Simulation summary

formula, case, theory, remark, total electron impact ionisation cross-section at 70 eV [Å²], total electron impact ionisation cross-section at 100 eV [Å²], total electron impact ionisation cross-section at 200 eV [Å²], total electron impact ionisation cross-section at 500 eV [Å²], total electron impact ionisation cross-section at 1000 eV [Å²]
gaseous RuMeF2, name: difluoro(methyl)ruthenium, binary-encounter-Bethe (BEB) theory on Hartree-Fock orbitals with an ωB97M-V threshold, not checked against measurements; Hartree-Fock's electronic state may differ from DFT's, 8.60, 8.94, 7.85, 5.02, 3.15
gaseous NiHI, name: hydridoiodonickel, binary-encounter-Bethe (BEB) theory on Hartree-Fock orbitals with an ωB97M-V threshold, not checked against measurements; Hartree-Fock's electronic state may differ from DFT's, 8.97, 8.34, 6.40, 3.81, 2.36
gaseous Si(OH)2, name: dihydroxosilicon, binary-encounter-Bethe (BEB) theory on Hartree-Fock orbitals with an ωB97M-V threshold, not checked against measurements, 6.32, 6.28, 5.15, 3.12, 1.91
gaseous Sn(SH)4, name: tetrakis(sulfanyl)tin, binary-encounter-Bethe (BEB) theory on Hartree-Fock orbitals with an ωB97M-V threshold, not checked against measurements, 18.7, 17.5, 13.0, 7.21, 4.27